Simulation summary

Task: estimate the r²SCAN with a full core hole result for an O atom (neighbours Zn at 1.91 Å (which has 4 O), Zn at 1.94 Å (5 O), In at 2.07 Å (5 O), In at 2.34 Å (6 O)) in non-crystalline In-Zn oxide of metal composition In:Zn = 5:1 (quenched structure 5, no defects, broadening of 1 eV, energy axis shifted so the ZnO peak matches experiment) (remark: not checked against measurements; a learned potential made the glass).
Answer: peak absorption cross section at the oxygen K edge (1st peak out of 2) 0.95 Mb and absolute height of the 2nd of 2 peaks in the oxygen K-edge absorption spectrum 0.43 Mb

Q: What does LAK with a full core hole on r²SCAN geometries give for the mean spectrum of 8 random O atoms in amorphous In-Ga-Zn oxide (In:Ga:Zn = 2:1:1) (defect-free, quenched sample 7, 1 eV broadening, energy scale calibrated to ZnO's measured peak) (remark: not checked against measurements; a learned potential made the glass)?
A: The peak absorption cross section at the oxygen K edge (1st peak out of 2) is 0.89 Mb and the absolute height of the 2nd of 2 peaks in the oxygen K-edge absorption spectrum is 0.80 Mb.

Task: estimate the LAK with a full core hole on r²SCAN geometries result for an O atom (neighbours Ga at 1.93 Å (which has 4 O), Zn at 1.98 Å (4 O), In at 2.27 Å (5 O), In at 2.31 Å (6 O); 2.77 Å from the defect) at an O vacancy (charge +2; the missing O was bonded to 2 In, 1 Ga and 1 Zn; nearest metals In at 1.9 Å, Ga at 2.0 Å, In at 2.6 Å, In at 2.9 Å and Zn at 3.2 Å) in In-Ga-Zn oxide (amorphous, 3:1:2 metal atomic ratio) (broadening = 1 eV, energy calibrated to expt. ZnO peak) (remark: not checked against measurements; a learned potential made the glass; includes a lasting rearrangement of the glass).
Answer: peak absorption cross section at the oxygen K edge (1st peak out of 2) 1.05 Mb and absolute height of the 2nd of 2 peaks in the oxygen K-edge absorption spectrum 1.00 Mb

Task: estimate the r²SCAN with a full core hole result for an O atom (neighbours In at 2.15 Å (which has 5 O), In at 2.17 Å (5 O), In at 2.27 Å (6 O), In at 2.38 Å (6 O); 2.65 Å from the defect) at an O vacancy (charge +2; the missing O was bonded to 4 In; nearest metals In at 2.2 Å, In at 2.4 Å, In at 2.5 Å, In at 2.8 Å and Zn at 3.3 Å) in In-Ga-Zn oxide (amorphous, 3:1:1 metal atomic ratio) (broadening = 1 eV, energy calibrated to expt. ZnO peak) (remark: not checked against measurements; a learned potential made the glass; includes a lasting rearrangement of the glass).
Answer: peak absorption cross section at the oxygen K edge (1st peak out of 3) 1.15 Mb, absolute height of the 2nd of 3 peaks in the oxygen K-edge absorption spectrum 0.65 Mb and peak absorption cross section σ_peak at the oxygen K edge (3rd peak out of 3) 0.66 Mb

Q: What does r²SCAN with half a core hole give for an O atom (neighbours Ga at 1.92 Å (which has 5 O), Zn at 1.97 Å (5 O), Zn at 1.98 Å (4 O), Zn at 2.08 Å (4 O)) in In-Ga-Zn oxide (amorphous, 1:3:6 metal atomic ratio) (quenched structure 5, no defects, broadening of 1 eV, energy axis shifted so the ZnO peak matches experiment) (remark: not checked against measurements; a learned potential made the glass)?
A: The peak absorption cross section at the oxygen K edge (1st peak out of 3) is 1.05 Mb, the absolute height of the 2nd of 3 peaks in the oxygen K-edge absorption spectrum is 1.10 Mb and the peak absorption cross section σ_peak at the oxygen K edge (3rd peak out of 3) is 0.98 Mb.

Task: estimate the LAK with a full core hole on r²SCAN geometries result for an O atom (of a hydroxyl; neighbours Ga at 1.87 Å (which has 4 O), In at 2.16 Å (5 O); H at 0.996 Å; 1.0 Å from the defect) at interstitial H (charge +1; as a hydroxyl; nearest metals Ga at 2.3 Å, Ga at 2.5 Å, In at 2.7 Å, In at 2.8 Å and Ga at 3.3 Å) in non-crystalline In-Ga oxide of metal composition In:Ga = 1:1 (broadening = 1 eV, energy calibrated to expt. ZnO peak) (remark: not checked against measurements; a learned potential made the glass; includes a lasting rearrangement of the glass).
Answer: peak absorption cross section at the oxygen K edge (1st peak out of 3) 0.86 Mb, absolute height of the 2nd of 3 peaks in the oxygen K-edge absorption spectrum 1.26 Mb and peak absorption cross section σ_peak at the oxygen K edge (3rd peak out of 3) 0.39 Mb

Task: estimate the r²SCAN with half a core hole result for an O atom (neighbours Ga at 1.85 Å (which has 4 O), Zn at 1.93 Å (4 O), Zn at 1.94 Å (4 O)) in non-crystalline Ga-Zn oxide of metal composition Ga:Zn = 1:2 (quenched structure 7, no defects, broadening of 1 eV, energy axis shifted so the ZnO peak matches experiment) (remark: not checked against measurements; a learned potential made the glass).
Answer: peak absorption cross section at the oxygen K edge (1st peak out of 2) 1.34 Mb and absolute height of the 2nd of 2 peaks in the oxygen K-edge absorption spectrum 0.61 Mb

Task: estimate the r²SCAN with half a core hole result for an O atom (of a hydroxyl; neighbours Ga at 1.99 Å (which has 5 O), Zn at 2.25 Å (4 O), In at 2.28 Å (6 O); H at 1.003 Å; 1.0 Å from the defect) at interstitial H (charge +1; as a hydroxyl; nearest metals Zn at 2.3 Å, In at 2.4 Å, Ga at 2.6 Å, In at 2.6 Å and Ga at 2.8 Å) in In-Ga-Zn oxide (amorphous, 1:2:1 metal atomic ratio) (broadening = 1 eV, energy calibrated to expt. ZnO peak) (remark: not checked against measurements; a learned potential made the glass).
Answer: peak absorption cross section at the oxygen K edge (1st peak out of 3) 1.12 Mb, absolute height of the 2nd of 3 peaks in the oxygen K-edge absorption spectrum 1.36 Mb and peak absorption cross section σ_peak at the oxygen K edge (3rd peak out of 3) 0.54 Mb